First-principles data

HISS gives Au2CaGa2Sr in P-3m1 (+1.5% axial strain in the [1-100] direction) a density of states within about 0.2 eV of the Fermi energy of 0.415 states/eV per atom, a ΔE vs. the undeformed cell of 1.226 meV per atom and a longitudinal stress in uniaxial tension (+) or compression (−) of 1.316 GPa.

M08-HX predicts that Cd2MgO3 in P-3m1 (biaxial ε_∥ = +0.75%, (0001) plane) has a calculated E_gap of 5.25 eV.

DFT (PBEsol) gives Ba2BN2I in R-3m a cell volume per atom of 26.2 Å3/atom.

DFT (PBEsol) gives MgRh2NiC in P4/mmm a density of states within about 0.2 eV of the Fermi energy of 0.278 states/eV per atom, a shear modulus (VRH average) of 102.0 GPa, a Hill-averaged Young's modulus of 264.2 GPa, a stiffness matrix element C11 of 422.1 GPa, a stiffness matrix element C12 of 133.4 GPa and a stiffness matrix element C13 of 121.6 GPa.